Cd2TeS in P-4m2 was studied in r2SCAN+rVV10, where its conduction-band effective mass equals 0.12 m_0.

Within r2SCAN meta-GGA, PtIr3Zr2Si4 in P-4m2 is found to have a reflectance at 450 nm of 48 %, a reflectance at 550 nm of 47 %, a reflectance at 633 nm of 52 % and a reflectance at 650 nm of 53 %.

Within r2SCAN meta-GGA, Al7Au16Zr6 in Fm-3m is found to have an Au–Al nearest-neighbor distance of 2.57 Å and a Zr–Au nearest-neighbor distance of 2.92 Å.

MgLaRbTe3 in Cmcm was studied in r2SCAN+rVV10, where its calculated energy gap equals 2.18 eV.

V3Na5Cl12 in P-62m was studied in r2SCAN+U, where its V 3d contribution to N(EF) in states per eV per V atom equals 1.86 and its Cl 3p contribution to N(EF) in states per eV per Cl atom equals 0.065.

Within r2SCAN+rVV10, Cu2KP2S6 in C2/m is found to have a P–S nearest-neighbor distance of 2.01 Å, a Cu–S nearest-neighbor distance of 2.29 Å and a K–S nearest-neighbor distance of 3.17 Å.

Within r2SCAN+rVV10 shifted to the HSE06 gap, (NH4)2SrFe(CN)6·2H2O in C2/c is found to have a refractive index n (λ → ∞) of 1.69, an ε_inf of 2.84, an index of refraction n for 589 nm light of 1.71, a zero-frequency electronic birefringence Δn(0) of 0.030, a birefringence Δn at 589 nm of 0.033 and an Abbe number Vd of 39.

Pt8GaAl2 in Immm was studied in r2SCAN meta-GGA, where its lightness in the CIE L*a*b* color space equals 82, its a* value equals -1, its b* value equals 3 and its C* (CIELAB color) equals 3.